Within B2GP-PLYP-D3(BJ)//ωB97X-D3(BJ), Cl⁻ production by DEA to gas-phase SiCl$_2$BrI with SiClBrI as the neutral fragment (remark: not checked against measurements) is found to have a thermodynamic threshold (T = 0 K) of 0.89 eV.

SiH$_3$Cl/Ge(100)-p(2×2), clean surface with buckled dimers (coverage 0.78 per nm², intact) was studied in r2SCAN+rVV10 (remark: at best metastable, as a reacted form is lower in r2SCAN+rVV10), where its shortest Cl-Ge bond length between adsorbate and surface equals 2.84 Å, its maximum change in Si–Cl bond length upon adsorption equals 0.037 Å and its maximum change in Si–H bond length upon adsorption equals -0.003 Å.

the gas-phase ion-pair formation e⁻ + NbO(OMe)3 → NbO(OMe)2⁺ + OCH3⁻ + e⁻ was studied in PBE0-D3(BJ)//ωB97X-D3(BJ) (remark: not checked against measurements), where its thermodynamic threshold (T = 0 K) equals 10.15 eV.

ZrO$_2$ (polar orthorhombic, Pca2_1) co-doped with Ga on 6.25% and Sc on 6.25% of cation sites, with charge-compensating vacancies on 3.12% of the O sublattice (stress-free, one quasi-random Zr28Ga2Sc2O62 cell) was studied in LDA (remark: not checked against measurements; the polar phase is strongly distorted), where its average high-frequency dielectric constant ε$_∞$ equals 5.34.

Within r2SCAN with half a core hole, an O atom (neighbours Zn at 1.82 Å (which has 4 O), Zn at 1.89 Å (4 O), Zn at 1.91 Å (4 O); 2.63 Å from the defect) at an O vacancy (charge +2; the missing O was bonded to 1 Ga and 2 Zn; nearest metals Zn at 1.9 Å, Ga at 2.4 Å, Zn at 2.5 Å, Ga at 2.8 Å and Zn at 3.6 Å) in In-Ga-Zn oxide (amorphous, 1:3:6 metal atomic ratio) (remark: such values missed their lab check; a learned potential made the glass) is found to have an O K-edge absorption onset shift relative to the same atom without the defect of -1.35 eV and a ΔE$_{centroid}$ (O K-edge XAS, relative to the same atom without the defect) of 0.08 eV.

the dissociation of Ti(CH$_3$CH(CH$_2$)CH$_3$)F$_3$* into Ti(CH$_3$C(CH$_2$)CH$_3$)F$_3$* and H* on Al-terminated Al$_3$Ti(110) was studied in harmonic transition-state theory on RPBE//rev-vdW-DF2 (remark: the barrier may be too low, as DFT didn't follow the whole path), where its log10 of the forward rate constant in s⁻¹ at 200 °C equals 5.8, its log10 of the forward rate constant in s⁻¹ at 300 °C equals 7.0, its log10 of the forward rate constant in s⁻¹ at 400 °C equals 7.9 and its log10 of the reverse rate constant in s⁻¹ at 300 °C, per site at unit coverages equals 13.1.

H$_2$(ads) → 2 H(ads) on Ir(111) with 16.5 preadsorbed Si atoms per nm² (1.03 nm² cell) was studied in optB88-vdW//rev-vdW-DF2 (remark: the same calculation in rev-vdW-DF2 missed its lab check on clean surfaces' barriers; the layer has a lower arrangement that the search missed; the layer is metastable; the clean surface's value is doubtful; it binds differently on the clean surface), where its change in transition-state energy from the clean surface, with both energies relative to the gas equals 0.60 eV.

Within r2SCAN+rVV10, a shorted capacitor of wurtzite GaN (0001) between Hf(0001) electrodes (8 cation planes thick, hcp Hf strained to fit the film, single domain, planes counted from the interface that the polarization points away from) (remark: not checked against measurements; an interface reacted) is found to have a cation–anion polar displacement along the film normal in cation plane 1 of 3.39 Å, a cation–anion polar displacement along the film normal in cation plane 2 of 0.64 Å, a cation–anion polar displacement along the film normal in cation plane 3 of 0.65 Å, a cation–anion polar displacement along the film normal in cation plane 4 of 0.65 Å, a cation–anion polar displacement along the film normal in cation plane 5 of 0.65 Å and a cation–anion polar displacement along the film normal in cation plane 6 of 0.65 Å.